1. reaction Mo((CH3)3CN)2Cl2* → Mo(CH3C(CH2)(CH3)N)((CH3)3CN)Cl2* + H* on Mo(110) precovered with 3.4 C2H5 per nm², periodic surface cell of 1.75 square nanometres: rev-vdW-DF2 (remark: this method missed its lab check on clean surfaces' barriers) saddle-point energy with respect to the gaseous reactant -3.30 eV, change in apparent activation energy relative to the clean surface, both measured from the gas phase 1.53 eV
2. Al(CH₃CH(CH₂)CH₃)2(EtCp)* → Al(CH₃CH(CH₂)CH₃)2* + (EtCp)* over RuAl(110), Al/Ru termination: r2SCAN+rVV10//rev-vdW-DF2 (remark: the same calculation in rev-vdW-DF2 missed its lab check; the slab's lower magnetic state isn't used) saddle-point energy with respect to the gaseous reactant -3.62 eV
3. CH₃CH₂I* → CH₃CHI* + H* on Ru(0001) with 1.3 1,5-cyclooctadiene molecules per nm² preadsorbed, 1.59 nm² cell, cod: 1,5-cyclooctadiene: optB88-vdW//rev-vdW-DF2 (remark: the same calculation in rev-vdW-DF2 missed its lab check on clean surfaces' barriers; a lower path, on which other bonds change too, may exist; any barrier to entering the layer is left out; a reactant or product has no intact minimum; further bonds break past the saddle) saddle-point energy with respect to the gaseous reactant -0.26 eV
4. reaction Cu(hfac)2* → Cu(hfac)* + hfac* on Al-terminated θ-CuAl2(001) precovered with 21.9 Cu per nm², 1.83 nm² cell, hfac: hexafluoroacetylacetonate: rev-vdW-DF2 (remark: this method missed its lab check on clean surfaces' barriers; the surface itself rearranges; counts from the reactant's rearranged layer; the layer is metastable; only an estimate, as no saddle converged) saddle-point energy with respect to the gaseous reactant -2.78 eV
5. Ir(CH₂CHCH₂)₃* → Ir(CH₂CHCH₂)₂(CH₂CCH₂)* + H* on Ir(111) already carrying 3.1 × 10¹⁴ CH₂CHCH₂/cm², periodic surface cell of 1.61 square nanometres: r2SCAN+rVV10//rev-vdW-DF2 (remark: the same calculation in rev-vdW-DF2 missed its lab check on clean surfaces' barriers; any barrier to entering the layer is left out) saddle-point energy with respect to the gaseous reactant -0.56 eV
6. reaction Rh(hfac)(CO)2* → Rh(CO)2* + hfac* on Rh(111) precovered with 7.6 O per nm², 1.57 nm² cell, hfac: hexafluoroacetylacetonate: rev-vdW-DF2 (remark: this method missed its lab check on clean surfaces' barriers; the layer has a lower arrangement that the search missed; the barrier may be too high, as the path starts above the reactants' lowest state; the layer rearranges into a higher form than its reference, and a lower one may exist; the search may have missed a lower arrangement of the layer) saddle-point energy with respect to the gaseous reactant 0.66 eV, change in apparent activation energy relative to the clean surface, both measured from the gas phase 3.17 eV
7. AlCl₃(ad) → AlCl₂(ad) + Cl(ad) on Al/Sc-terminated Al₃Sc(111) precovered with N(CH₃)₂ at 4.3 × 10¹⁴ cm⁻², periodic surface cell of 1.16 square nanometres: RPBE//rev-vdW-DF2 (remark: the saddle has no imaginary mode on a rigid slab; the surface itself rearranges) saddle-point energy with respect to the gaseous reactant 0.89 eV
8. the reaction Si2Cl6* → SiCl2SiCl3* + Cl* on Si-terminated CoSi2(111) precovered with 8.1 Cl per nm², 1.12 nm² cell: r2SCAN+rVV10//rev-vdW-DF2 (remark: the same calculation in rev-vdW-DF2 missed its lab check on clean surfaces' barriers; the saddle has no imaginary mode on a rigid slab; the surface itself rearranges; the layer rearranges into a higher form than its reference, and a lower one may exist; the saddle is mainly another motion than the bond's breaking) saddle-point energy with respect to the gaseous reactant 3.83 eV, change in apparent activation energy relative to the clean surface, both measured from the gas phase 3.51 eV